Simulation summary

diamond cubic elemental silicon, interstitial Li neighboring a substitutional Au atom, charge state -2, C_3v symmetry / r2SCAN / bond length Li-Au (at the defect, 64-site cell, one k-point) 2.404 Å / net spin moment 0 μB